At the r²SCAN + T-matrix and Boltzmann transport level, an interstitial copper atom (Cu_i) in bixbyite indium(III) oxide (q = +1, defect density 1×10²⁰ cm⁻³, without phonon-carrier scattering) (remark: this method missed its lab check on dopants that give free carriers; the defect's scattering is probably a little low; rough, as an atom is too loosely held to be harmonic) shows a ⟨τph-def⁻¹⟩ at 0.5 THz of 0.80 ns⁻¹, a ⟨τph-def⁻¹⟩ at 1 THz of 48 ns⁻¹, a ⟨τph-def⁻¹⟩ at 1.5 THz of 270 ns⁻¹, a ⟨τph-def⁻¹⟩ at 2 THz of 66 ns⁻¹, a ⟨τph-def⁻¹⟩ at 3 THz of 80 ns⁻¹ and a ⟨τph-def⁻¹⟩ at 4 THz of 74 ns⁻¹.

At the r²SCAN+rVV10 level, a Zr atom (bonded to 3 N and 5 C, and to O of the surface) of intact adsorbed ZrCp(NMe2)3 on Ir(111)-(2×2) with 0.25 ML of O in fcc sites (0.98 nm⁻² coverage) shows a distance from Zr to its nearest bonded N neighbour of 2.11 Å, a longest Zr-N bond distance of 2.22 Å, a distance from Zr to its nearest bonded C neighbour of 2.51 Å, a longest Zr-C bond distance of 2.58 Å, a Zr(adsorbate)-O(surface) bond distance of 2.29 Å and a Δz above the uppermost heavy atom of the adsorbate-free surface of 2.5 Å.

At the scalar-relativistic r²SCAN level, the H + Ca system (two neutral atoms in free space) (lowest-energy spin-unrestricted solution found) shows an expectation value of S² at a separation of 1.2 Å of 0.75, an expectation value of S² at a separation of 1.3 Å of 0.75, an expectation value of S² at a separation of 1.4 Å of 0.75 and an expectation value of S² at a separation of 1.5 Å of 0.75.

At the HSE06 level, interstitial O atom in a TiN(001)/amorphous Ta2O5/TiN(001) structure with 5.2 O/nm² added (interface 1, 1.8 Å from the electrode's surface plane, 8.6×10¹³ /cm²) (remark: one site in one model) shows a number of electrons donated to the metal gate by the defect, Bader partitioning of -1.16 and an oxygen Bader charge of -1.14 e.

According to RPBE on rescaled rev-vdW-DF2 geometries, substitutional W at the Mo site 0.6 Å below the Si-terminated Mo3Si(110) surface (remark: the same calculation in rev-vdW-DF2 missed its lab check on pure metals) has an energy to replace one molybdenum atom with tungsten using the elemental solids as reservoirs of 0.39 eV and a ΔE_seg (this site minus the equivalent site at 4.1 Å depth) of 0.05 eV.

At the optB88-vdW//rev-vdW-DF2 level, the reaction Rh(C2H4)F5* → RhF5* + C2H4* on Rh(111) (remark: the same calculation in rev-vdW-DF2 missed its lab check) shows an ETS − EIS, with the adsorbed reactant as initial state of 1.41 eV.

At the r²SCAN+rVV10 with PBEsol's Born charges and ε∞ level, perovskite SrTiO3 ((001) film at 0% biaxial strain, space group Cc, pseudocubic axes a ≤ b, single domain at 0 K and fixed strain) (remark: this method missed its lab check; a very soft mode makes the permittivity uncertain normal to the film; functionals disagree on how polar it is; the cell is polar, so this may be a frozen ferroelectric's response; its symmetry isn't settled; omits the quantum motion that keeps real SrTiO3 non-polar) shows an orientationally averaged static dielectric constant of 487, an out-of-plane static dielectric constant of 620, an a-axis static dielectric constant of 416, a static permittivity εb of 425 and a zero-frequency relative permittivity for E ∥ c of 620.

According to HSE06 on r²SCAN geometries, an O atom (bonded to 3 Ga; 3.57 Å from the defect) at interstitial H (charge -1; as a hydroxyl; nearest metals Ga at 2.5 Å, Ga at 2.5 Å, Ga at 2.7 Å, Ga at 3.0 Å and Ga at 3.1 Å) in amorphous In-Ga oxide (In:Ga = 1:5) (remark: such values missed their lab check; a learned potential made the glass; metals trap two of the electrons, and in HSE06 such forms are almost never as stable as charge +1; includes a lasting rearrangement of the glass) has a ¹⁷O C_Q of 7.59 MHz.

According to HSE06, a potassium dopant on a gallium site (KGa) in wurtzite gallium nitride (total magnetic moment 0 μB for q = +2 and 1 μB for q = +1) (remark: the spin is unsure; may be a broken-symmetry spin state; such values missed their lab check) has a Franck–Condon relaxation energy in charge state +2 after a vertical transition from charge state +1 of 0.64 eV, a Huang–Rhys factor in charge state +2, starting from the geometry of charge state +1 of 19, a ħω_eff, charge state q = +2, along the +2/+1 configuration coordinate of 28 meV, a Franck–Condon relaxation energy in charge state +1 after a vertical transition from charge state +2 of 0.56 eV, a Huang–Rhys factor in charge state +1, starting from the geometry of charge state +2 of 16 and a ħω_eff, charge state q = +1, along the +2/+1 configuration coordinate of 29 meV.

According to r2SCAN, N on O's site next to interstitial H in monoclinic HfO2 [P21/c] (on the O site with 3 Hf neighbours at a mean 2.08 Å, net spin 1 μB at charge +3 and 0 μB at charge +2, in a metastable form at charge +3) (remark: it has rearranged away from the named sites; one charge is never the lowest (negative U); the pair isn't bound at some charges; one charge would lose its carrier to a band; such values missed their lab check) has a ħω_eff, charge state q = +3, along the +3/+2 configuration coordinate of 33 meV, a Franck–Condon relaxation energy in charge state +2 after a vertical transition from charge state +3 of 1.23 eV, a Huang–Rhys factor in charge state +2, starting from the geometry of charge state +3 of 29, a ħω_eff, charge state q = +2, along the +3/+2 configuration coordinate of 37 meV and a 0 K emission peak width (FWHM) for capture of a CBM electron by the +3 charge state of 0.59 eV.

According to r2SCAN, O vacancy with added Cl near the amorphous SiO2/amorphous InGaZnO4 interface (distance from interface 1 into the amorphous InGaZnO4: 2.2 Å) (remark: one site in one model; shallow levels aren't counted) has a q for E_VBM ≤ EF ≤ E_CBM in a-InGaZnO4 of 1 e.

According to PBE0-D3(BJ)//ωB97X-D3(BJ), the ionizing collision of an electron with a free NiOF molecule producing NiO + F⁺ + 2e (remark: not checked against measurements; the double hybrid and the other functionals disagree) has a thermodynamic threshold energy at 0 K of 21.97 eV.

According to RPBE//rev-vdW-DF2, the H-transfer step from adsorbed CH3NH2 to the Ru(10-11) surface, CH3NH2* → CH2NH2* + H* has an ETS − EIS, with the adsorbed reactant as initial state of 0.79 eV and a TS energy vs. gas-phase reactant of 0.05 eV.

At the rev-vdW-DF2 level, ScI3/ScSi(010) (Sc/Si-terminated, axis convention c < a < b) (remark: this method missed its lab check on binding energies) shows a ΔG of adsorption at 200 °C and a pressure of 10 Pa, harmonic adsorbate model of -2.80 eV, a ΔG of adsorption at 300 °C and a pressure of 10 Pa, harmonic adsorbate model of -2.52 eV and a ΔG of adsorption at 400 °C and a pressure of 10 Pa, harmonic adsorbate model of -2.24 eV.

According to RPBE//rev-vdW-DF2, SiH3I* -> SiH3* + I* on IrSi(011) with Si termination, in the b < a < c setting (remark: not checked against measurements) has a reaction energy for separately adsorbed reactants and products of -1.57 eV.

At the PBEsol on HSE06 geometries level, the model's only Si atom bonded to two O and two Si in the Si0.25Ge0.75 in a stack of relaxed Si0.25Ge0.75(001) capped with SiO2 (remark: atoms' shifts narrowly missed their lab check; one small model of the interface; the alloy is an ordered stand-in; the frozen core made Si's shifts 12% too large in test molecules) shows an initial-state Si 2p binding-energy shift (relative to the mean line inside the Si0.25Ge0.75) of 0.45 eV.

At the r2SCAN level, B on Si's site next to a vacancy of C in 4H-SiC [P63mc] (4H polytype, charge +1, C3v symmetry, atom: the defect's B, with 3 C as neighbours) shows an on-site force constant along the stiffest axis (all other atoms fixed) of 22.8 eV/Å², an on-site IFC (intermediate axis, other atoms fixed) of 22.4 eV/Å² and a minimum principal value of the onsite force-constant tensor Φii (all other atoms clamped) of 14.9 eV/Å².

According to rev-vdW-DF2, the H-transfer step from adsorbed CH3C(CH3)NH to the W(110) surface, CH3C(CH3)NH* → CH3C(CH3)N* + H* (remark: not checked against measurements) has a reaction energy for separately adsorbed reactants and products of -1.04 eV.

According to transition-state theory on rev-vdW-DF2//r²SCAN+rVV10, the etch step (*Si)(*SiH)2SiBr + HF(g) → (*Si)(*SiH)SiBrF + *SiH2 (HF breaking the Si-Si chain bond) on Si(110) with a monolayer of H (one on each outermost Si atom) (1.25 nm² surface cell) (remark: r2SCAN+rVV10 missed its lab check on barriers) has a log10 reaction rate (s⁻¹ per free site, from gas, 1 Torr, 25 °C) of -27.8, a log10 reaction rate (s⁻¹ per free site, from gas, 1 Torr, 250 °C) of -14.6, a log10 reaction rate (s⁻¹ per free site, from gas, 1 Torr, 600 °C) of -7.5, a log₁₀[k(25 °C)/s⁻¹] for reaction from the adsorbed complex of -22.1 and a log₁₀[k(250 °C)/s⁻¹] for reaction from the adsorbed complex of -7.6.

According to PBEsol, rock-salt MgO ((111) film clamped to the lattice of TiN, space group Fm-3m) (remark: not checked against measurements; functionals give different space groups) has a lowest zone-centre optical mode frequency (16-atom cell, LO–TO splitting neglected) of 275 cm^-1 and a highest zone-centre optical phonon frequency in the 16-atom cell without LO-TO splitting of 562 cm^-1.

According to r²SCAN on r²SCAN+rVV10 geometries, an F atom (bonded to Si of the surface; one of 2 alike) of reacted ClF3 (split into CH3Cl (with CH3 from the slab, with no bond to the surface), CH3F (with CH3 from the slab, with no bond to the surface) and 2 × F (on Si)) on α-cristobalite SiO2(101) surface with 2.4 OSi(CH3)3 and 2.4 OH groups per nm² (0.61 nm⁻² coverage) (remark: one of several forms of this termination; other products may be lower) has a net Bader charge of the fluorine atom in the ground state of -0.86 e, an atoms-in-molecules (AIM) charge on F with the core vacancy present and its charge counted of -0.04 e, a Bader electrons gained by the adsorbate upon core-hole creation (overestimates the charge transfer) of 0.19 and an initial-state ΔBE(F 1s) range across like atoms (max − min) of 0.14 eV.

At the transition-state theory on optB88-vdW//r²SCAN+rVV10 level, the reaction C4H12NOSi* + H* → C4H13NOSi at a full inhibitor layer of bis(dimethylamino)dimethylsilane (bound by SiMe2(NMe2)2 + H* → SiC4H12N* + C2H7N; 2.3 per nm²) on hydroxylated m-ZrO2(-111) surface (4.5 bridging OH/nm²) (1.33 nm² supercell) (remark: r2SCAN+rVV10 missed its lab check on layers' densities and losses) shows an Arrhenius activation energy for the forward reaction (250 °C) of 0.59 eV, a log10 of the forward rate constant in s⁻¹ at 250 °C of 7.1, a log10 of the reverse rate constant in s⁻¹ at 250 °C of 12.9, an Arrhenius activation energy of the gaseous product's desorption step, 250 °C of 1.75 eV and a lg(k_des/s⁻¹) for gaseous product desorption, T = 250 °C of 3.5.

At the r²SCAN+rVV10 level, AlEt3 adsorbed on bare Co(0001) (coverage 1.19 per nm², intact) (remark: partly dissociated, with a bond stretched by over 18%; at best metastable, as a reacted form is lower in r2SCAN+rVV10) shows an adsorption-induced work function change of -0.94 eV and an adsorbate spin magnetic moment from Hirshfeld partitioning (absolute value) of 0.13 Bohr magnetons.

At the harmonic transition-state theory on RPBE//rev-vdW-DF2 level, the reaction SiH* → H* + Si* on Si-terminated MnP-type RhSi(011) (axes b < a < c) shows a log10 of the rate constant of the forward reaction in s⁻¹ at 200 °C of 9.1, a log10 of the rate constant of the forward reaction in s⁻¹ at 300 °C of 9.8, a log10 of the rate constant of the forward reaction in s⁻¹ at 400 °C of 10.3 and a common logarithm of the rate constant of the back reaction in s⁻¹ per site, at 300 °C and unit coverages of 8.0.

At the r2SCAN level, fluorine trapped by the silicon vacancy in dinickel silicide [Pnma] (fluorine with 10 Ni in its first coordination shell) shows an energy quantum of the softest of the three localised fluorine vibrations with the host held fixed of 11 meV, a second-lowest of the three local vibrational mode energies of F (host atoms fixed) of 16 meV and a highest of the three localised-mode energies of fluorine (frozen host) of 25 meV.

At the RPBE//rev-vdW-DF2 level, the reaction CHOH* → COH* + H* on Si-terminated NiSi2(111) shows an ETS − EIS, with the adsorbed reactant as initial state of 1.49 eV.

At the LAK on r²SCAN geometries level, an O atom (bonded to 1 In, 2 Ga and 1 Zn at 1.85 to 2.40 Å) in InGaZnO4 in the amorphous state (pristine structure from quench run 2) (remark: such values missed their lab check; a learned potential made the glass) shows a ¹⁷O C_Q of 3.44 MHz.

At the CCSD(T)//ωB97X-D3(BJ) level, the gas-phase dissociative electron attachment e⁻ + SiCl2(NMe2) → SiCl(NMe2)⁻ + Cl (remark: not checked against measurements) shows a thermodynamic threshold energy at 0 K of 2.41 eV.

At the ωB97M-V/SMD//B3LYP-D4 level, the sixth transition state in the aqueous cleavage of the Si-N bond of Si(NH2)2-NH in the ring Si(NH2)2NH(SiH2NH) (a cluster model of silicon nitride) by water (helped by H3PO4) (3 further explicit waters, etchant at 1 mol/L, associative path; at this point: Si-N breaks) shows a Wiberg bond order (WBO) of the silicon–nitrogen bond to the leaving group of 0.19, an IAO partial charge of the central Si of 1.80 e and an IAO charge on the leaving N of -1.00 e.

At the PBEsol level, layered hexagonal (held flat) AlN with Sc on 16.7% of the cation sites (clamped to the wurtzite phase's (0001) plane at -3% biaxial strain, one quasi-random Al40Sc8N48 cell) (remark: not checked against measurements) shows a unit-cell dimension a of 3.092 Å and a c lattice parameter of 4.595 Å.

At the RPBE//rev-vdW-DF2 level, NH3 on Mo(321) (remark: the same calculation in rev-vdW-DF2 missed its lab check) shows a surface binding energy of the adsorbate, Eb (negative if bound) of -0.76 eV.

According to LDA, Sc-doped polar orthorhombic Hf0.5Zr0.5O2 (Pca2₁) with Sc on 12.5% of cation sites and charge-compensating vacancies on 3.12% of O sites (coherently strained (001) film, 0% biaxial, disorder represented by one Hf14Zr14Sc4O62 quasirandom cell, single ferroelectric domain, 1-axis long, 3-axis parallel to the fluorite-referenced polarization) (remark: not checked against measurements; the polar phase is strongly distorted) has an elastic tensor component C11 of 354 GPa, an elastic tensor component C22 of 420 GPa, an elastic tensor component C33 of 423 GPa, an elastic tensor component C23 of 144 GPa, an elastic tensor component C13 of 117 GPa and an elastic tensor component C12 of 149 GPa.